Computed values

aqueous [Ti(NH3)(OH)(H2O)4]²⁺, octahedral, doublet
functional: ωB97M-V/SMD//B3LYP-D4 with 12 explicit outer waters
combined IAO charge of all outer-sphere H2O molecules: 0.61 e

[Mn(C2H3O2)2(H2O)3](aq), octahedral, sextet, ligand bound by 3 carboxyl O; ligand, in any protonation state: acetate
functional: ωB97M-V/SMD//B3LYP-D4 with 12 explicit outer waters
remark: a structure keeps a stray imaginary mode
combined IAO charge of all outer-sphere H2O molecules: -0.02 e

[In(C2H4NO2)3](aq), octahedral, singlet, ligand bound by 3 amine N and 3 carboxyl O; ligand, in any protonation state: glycinate
functional: ωB97M-V/SMD//B3LYP-D4 with 12 explicit outer waters
combined IAO charge of all outer-sphere H2O molecules: -0.11 e